First-principles data

Formula & Space group & System & Theory & Remark & Result \\
\hline
gas-phase ion-pair formation e⁻ + SiF2(NEt2) → SiF(NEt2)⁺ + F⁻ + e⁻ & - & - & r²SCAN-D4//ωB97X-D3(BJ) & not checked against measurements & thermochemical threshold E$_{th}$(0 K) 9.83 eV \\
amorphous HfO$_2$ with a surface OH density of 6.7 nm⁻² & - & N atom (in C11H24HfN3; bonded to H, 2 C and Hf; donating an H bond to O) of reacted HfCp(NMe2)3 (split into C9H17HfN2 (on O) and C2H7N (with H from the slab, with no bond to the surface)), adsorption density 0.84 nm⁻² & HSE06 ΔSCF on r²SCAN+rVV10 geometries & its lab check passed, but had no case like this; one small patch, and a learned potential made the glass; other products may be lower & N 1s core-level binding energy (CLBE, from the surface's pre-adsorption vacuum level, aligned to one measured peak) 403.51 eV \\
gaseous TiBr & - & - & PBE0-D3(BJ) & - & quartet-to-broken-symmetry-doublet energy difference 54.7 kJ/mol \\
gas-phase reaction ZrCl3(NC4H8) → ZrCl3 + NC4H8 & - & NC4H8: pyrrolidino & a collision-limit estimate on PBE0-D3(BJ) & not checked against measurements & upper limit of log10 k∞ (k∞ in s⁻¹) at 200 °C -20.9; upper limit of log10 k∞ (k∞ in s⁻¹) at 300 °C -13.9; upper limit of log10 k∞ (k∞ in s⁻¹) at 400 °C -9.0 \\
As in place of one Si atom 3.1 Å below the Si-terminated C54-TiSi2(111) surface & - & axes a < b < c & rev-vdW-DF2 & this method missed its lab check on pure metals; the clean surface is partly reconstructed & substitutional impurity formation energy (μ_As set by gaseous AsH$_3$ minus 3/2 H$_2$, μ_Si by bulk solid Si) -0.71 eV; segregation energy ΔE$_{seg}$ referenced to a like site 4.4 Å beneath the surface (negative values favour this site) 0.02 eV \\
Ir(CO)⁻ + PH$_3$⁺ ion-pair channel of gas-phase Ir(CO)(PH$_3$) under electron impact & - & - & CCSD(T)//ωB97X-D3(BJ) & not checked against measurements; includes a large, rough spin-orbit shift & thermochemical threshold E$_{th}$(0 K) 10.14 eV \\
an isolated pair of neutral O and Os atoms & - & lowest electronic state found, relative to the separate atoms & scalar-relativistic ωB97M-V & not checked against measurements & pair interaction energy at an interatomic distance of 0.2 Å 9487.3 eV; pair interaction energy at an interatomic distance of 0.25 Å 5830.5 eV; pair interaction energy at an interatomic distance of 0.3 Å 3779.9 eV; pair interaction energy at an interatomic distance of 0.35 Å 2518.5 eV; pair interaction energy at an interatomic distance of 0.4 Å 1735.6 eV; pair interaction energy at an interatomic distance of 0.45 Å 1234.0 eV \\
dissociative electron attachment to gas-phase SeOBr yielding O⁻ and SeBr & - & - & r²SCAN-D4//ωB97X-D3(BJ) & not checked against measurements & thermochemical threshold E$_{th}$(0 K) 2.63 eV \\
amorphous Si3N4 with 4.3 NH2 and 4.3 NH per nm² & - & bis(ethylcyclopentadienyl)ruthenium adsorbed on a full inhibitor layer of acetic acid (bound by AcOH + NH2* → C2H3O2* + NH3; 4.3 per nm²), 1.16 nm² cell, gas at 10 Pa & transition-state theory on ωB97M-V//r²SCAN+rVV10 & not checked against measurements; one patch of a glass that a learned potential made; the slab has a lower form; with estimated vibrations & log10 θ$_{eq}$ of the intact molecule at 250 °C, neglecting reactions -5.6 \\
thermally activated (plasma-free) ALD of Mo$_3$Si on Mo$_3$Si(110) with Si termination, exposures in the order Mo(C$_6$H$_6$)$_2$, Si$_2$Cl$_6$, H$_2$ & - & doses: 10 Pa for 2 s then 100 Pa for 10 s then 100 Pa for 10 s, with 5 s purges & a mean-field microkinetic model on optB88-vdW//rev-vdW-DF2 (worse than guessing on published processes) & this model missed its lab check; the model has no sink for the precursor's carbon, so any that stays limits growth; some by-products' volatility is assumed; no growth of Mo3Si, with solid SiC favoured; that may be false, as this functional puts deposition too far uphill; the lack of growth may be false, as a ligand can't leave in the model & net Mo growth per cycle at 200 °C 0.00 atoms/nm²; net Si growth per cycle at 200 °C 0.0056 atoms/nm² \\
surface reaction CH$_3$CH(CH)NC(CH$_3$)NCH(CH$_3$)CH$_3$(ads) + O(ads) → CH$_3$CH(CH)NC(CH$_3$)NCH(CH$_2$)CH$_3$(ads) + OH(ads) on Co(0001) & - & - & harmonic transition-state theory on RPBE//rev-vdW-DF2 & - & log10(k$_f$/s⁻¹) at 200 °C, per site at unit coverages -2.1; log10(k$_f$/s⁻¹) at 300 °C, per site at unit coverages 0.4; log10(k$_f$/s⁻¹) at 400 °C, per site at unit coverages 2.3; log10(k$_{rev}$/s⁻¹) at 300 °C, per site at unit coverages 5.8 \\
reaction SiH3* → SiH2* + H* on Si-terminated ZrSi2(021) (axes c < a < b) & - & - & harmonic transition-state theory on optB88-vdW//rev-vdW-DF2 & the same calculation in rev-vdW-DF2 missed its lab check on barriers & decadic logarithm of the forward rate coefficient in s⁻¹ at 200 °C 7.2; decadic logarithm of the forward rate coefficient in s⁻¹ at 300 °C 8.2; decadic logarithm of the forward rate coefficient in s⁻¹ at 400 °C 8.8; log10(k$_{rev}$/s⁻¹) at 300 °C, per site at unit coverages 6.7 \\
alpha-MoSi$_2$ & #139 & As$_{Si}$ defect & RPBE & not checked against measurements & lowest eigenvalue of the elastic dipole tensor (positive for lattice expansion) 1.3 eV; second-largest principal component of the elastic dipole tensor (positive if the defect expands the lattice) 4.8 eV; largest principal value of the elastic dipole tensor (positive for lattice expansion) 4.8 eV \\
W & Im-3m & Na on W's site & PBEsol on r²SCAN geometries & not checked against measurements & Na defect formation energy (reference: elemental bulk Na) 3.69 eV \\
surface reaction CH$_3$NH$_2$_ads → CH$_3$_ads + NH$_2$_ads on NbSi$_2$(10-12), Si termination & - & - & RPBE//rev-vdW-DF2 & not checked against measurements; the surface itself rearranges & reaction energy at infinite separation of the adsorbed species -1.19 eV \\
alpha-quartz GeO$_2$ & - & H$_{i}$–Va$_{Ge}$ complex, charge -1, atom: Ge with 4 O at 1.68 to 1.81 Å, 2.9 Å from the defect & HSE06 ΔSCF on r²SCAN geometries & such values missed their lab check & E$_B$(Ge 2p) − E$_B$(Ge 2p, perfect crystal) -1.68 eV \\
neutral Nb atom interacting with a neutral Os atom in vacuum & - & lowest unrestricted SCF solution located & scalar-relativistic r²SCAN & - & ⟨S²⟩(R = 0.8 Å) 3.75; ⟨S²⟩(R = 0.9 Å) 0.82; ⟨S²⟩(R = 1 Å) 0.78; ⟨S²⟩(R = 1.1 Å) 0.78; ⟨S²⟩(R = 1.2 Å) 0.75; ⟨S²⟩(R = 1.3 Å) 0.75 \\
2H-AlN & - & N$_{Al}$ defect, charge -3, spin 1/2, about C1 symmetry, nucleus: N with 4 Al at 1.80 to 2.10 Å, 2.83 Å from the atom with the most spin & r²SCAN on HSE06 geometries & - & C$_Q$(¹⁴N) -0.54 MHz; integrated spin magnetization in the atom's Voronoi volume 0.021 electrons \\
ScAl$_3$ & #221 & Ge$_{Sc}$ defect & PBEsol + defect scattering theory & not checked against measurements & dρ_0/dc (c → 0) 11.8 μΩ cm per at.% \\
La3Ni4Si4 & Immm & r2SCAN structure, axes a < b < c & r²SCAN with spin–orbit coupling + Boltzmann transport with a constant mean free path & not checked against measurements & transverse ordinary magnetoresistance Δρ/ρ$_0$ (three-axis mean, B × mean free path = 100 T·nm) 2.6 %; transverse ordinary magnetoresistance Δρ/ρ$_0$ (three-axis mean, B × mean free path = 1000 T·nm) 64 %; longitudinal orbital MR (three-axis average, field × mean free path = 100 T nm) 0.79 %; longitudinal orbital MR (three-axis average, field × mean free path = 1000 T nm) 14 % \\
α-BeO & - & F$_{i}$ defect, 1×10²⁰ cm⁻³ of defects in the -1 charge state, neglecting phonon-carrier scattering & r²SCAN + T-matrix and Boltzmann transport & this method missed its lab check on dopants that give free carriers; the defect's scattering is probably a little low & avg. phonon-defect relaxation rate 1/τ$_{def}$ (f = 3 THz) 2.7 ns⁻¹; avg. phonon-defect relaxation rate 1/τ$_{def}$ (f = 4 THz) 10 ns⁻¹; avg. phonon-defect relaxation rate 1/τ$_{def}$ (f = 6 THz) 110 ns⁻¹; avg. phonon-defect relaxation rate 1/τ$_{def}$ (f = 8 THz) 280 ns⁻¹; avg. phonon-defect relaxation rate 1/τ$_{def}$ (f = 12 THz) 170 ns⁻¹; avg. phonon-defect relaxation rate 1/τ$_{def}$ (f = 16 THz) 190 ns⁻¹ \\
non-crystalline In-Zn oxide of metal composition In:Zn = 5:1 & - & In atom (bonded to 6 O; to 5 O without the defect; 3.94 Å from the defect) at an O vacancy (charge +2; the missing O was bonded to 2 In and 1 Zn; nearest metals In at 1.9 Å, Zn at 2.0 Å, In at 2.2 Å, In at 3.0 Å and In at 3.2 Å) & HSE06 on r²SCAN geometries & such values missed their lab check, which had only other elements; a learned potential made the glass; the structure isn't a minimum in HSE06 & QCC C_Q for In-115 204 MHz \\
bare germanium (001) wafer surface, 2×1 reconstructed & - & reaction NH3(g) → NH2* + H* (dissociative adsorption) at the two atoms of one dimer (bare Ge and bare Ge), surface cell area 2.56 nm² & r²SCAN+rVV10 & - & R(N-Ge) in the transition-state geometry, new bond 1.96 Å; R(H-Ge) in the transition-state geometry, new bond 1.73 Å; R(N-H) in the transition-state geometry, bond broken 1.56 Å; lower bound on the imaginary frequency of the transition state 1193 cm-1 \\
the aqueous cleavage of the B-O bond of B(OH)2-OSi(OH)3 (a cluster model of borosilicate glass) by NH3 & - & 3 further explicit waters, etchant at 1 mol/L, associative path & ωB97M-V/SMD//B3LYP-D4 & this method missed its lab check & electronic energy of the reactant complex relative to the isolated reactants -53.7 kJ/mol; TS1 electronic energy relative to the free reactants (B-N bond forms) -28.4 kJ/mol; electronic energy of intermediate 1 (adduct) referenced to the infinitely separated reactants -76.9 kJ/mol; electronic energy change from the isolated reactants to transition state 2 (3 transfers of hydrogen) 12.2 kJ/mol; E$_{el}$(INT2, adduct) − E$_{el}$(separated reactants) -2.9 kJ/mol; ΔE(TS3, B–O cleavage) relative to isolated reactants 20.3 kJ/mol \\
bare TiN(100) & - & tricarbonyl(1,3-cyclohexadiene)ruthenium adsorbed on a full inhibitor layer of butanal (bound by butanal → C4H7O* + ½ H2; 5.6 per nm²), 1.78 nm² cell & optB88-vdW//r²SCAN+rVV10 & not checked against measurements; its electronic state is in doubt & adsorption energy for molecular (undissociated) adsorption, negative if favourable -0.84 eV \\
electron-induced loss of a singly charged chlorine cation from gas-phase SiF$_2$Cl leaving neutral SiF$_2$ and 2 free electrons & - & - & B2GP-PLYP-D3(BJ)//ωB97X-D3(BJ) & not checked against measurements & thermochemical threshold E$_{th}$(0 K) 15.52 eV \\
amorphous mixed oxide of indium, gallium and zinc in the atomic proportions 2:1:1 & - & O atom (bonded to 1 In, 1 Ga and 1 Zn at 1.83 to 2.09 Å), pristine, quenched model 1 & LAK on r²SCAN geometries & such values missed their lab check; a learned potential made the glass & ¹⁷O quadrupolar coupling constant C_Q 4.75 MHz \\
bare Mo(110) & - & reaction MoO2Cl2 → MoOCl2* + O* at a full inhibitor layer of pivalic acid (bound by tBuCOOH → C5H9O* + O* + ½ H2; 2.6 per nm²), 1.54 nm² cell & optB88-vdW//r²SCAN+rVV10 & not checked against measurements; the inhibitors move aside, over an unknown barrier & ΔE$_{rxn}$ (separated reactants → adsorbed products) -2.16 eV \\
InGaZnO$_4$ in the amorphous state & - & Ga atom (bonded to 5 O; 3.52 Å from the defect) at interstitial H (charge -1; as a hydroxyl; nearest metals Zn at 2.6 Å, Zn at 2.7 Å, In at 2.7 Å, In at 2.9 Å and Zn at 3.4 Å) & LAK on r²SCAN geometries & such values missed their lab check; a learned potential made the glass; it may ionize in a larger cell; metals trap two of the electrons, and in HSE06 such forms are almost never as stable as charge +1 & gallium-71 quadrupolar coupling C_Q 16.7 MHz \\
[Hg(C$_3$H$_4$N$_2$)(H$_2$O)$_5$]²⁺ complex in water & - & distorted octahedral, singlet, ligand bound by 1 ring N, protonated at ring N; ligand, in any protonation state: pyrazole & ωB97M-V/SMD//B3LYP-D4 with no outer waters & - & HOMO energy -10.084 eV; LUMO energy (may be a diffuse state) -0.085 eV; gas-to-solution transfer energy (continuum solvent model) -819.4 kJ/mol; dipole moment about the center of mass 6.94 D \\
wurtzite ZnO & #186 & Bi$_{Zn}$ defect, lowest-energy configuration for each charge state & hybrid DFT (HSE06) & not checked against measurements & ΔE$_f$ (q = +1, E$_F$ = E$_{VBM}$) at a hydrostatic volume change ΔV/V$_0$ = -1.5% 204 meV; ΔE$_f$ (q = +1, E$_F$ = E$_{VBM}$) at a hydrostatic volume change ΔV/V$_0$ = +1.5% -197 meV; change in defect formation energy at -2% biaxial strain in the (001) plane for charge state +1, with the Fermi level at the VBM 282 meV; change in defect formation energy at +2% biaxial strain in the (001) plane for charge state +1, with the Fermi level at the VBM -351 meV; change in defect formation energy at -1% strain under uniaxial stress along [100], charge state +1, Fermi level at the VBM 59 meV; change in defect formation energy at +1% strain under uniaxial stress along [100], charge state +1, Fermi level at the VBM -32 meV \\
AlN (wurtzite), Mg content 8.33% and V content 4.17% of cation sites & - & zero external stress, random alloy modelled by one Al$_{42}$Mg$_4$V$_2$N$_{48}$ SQS, no domain walls & r²SCAN+rVV10 & not checked against measurements & piezoelectric constant e$_{33}$ 1.56 C/m²; piezoelectric constant e$_{31}$ -0.57 C/m²; piezoelectric constant e$_{15}$ -0.28 C/m²; e$_{31}$,f -1.09 C/m² \\